Compound  Symmetry  Theory  Proportion of Rashba-type spin texture at the CB edge calculated with r²SCAN [%]  Valley splitting Δv of the valence band edge at the r²SCAN level [meV]
Cs3Au3Bi2  R-3m  r²SCAN with spin-orbit coupling  0.00  0.000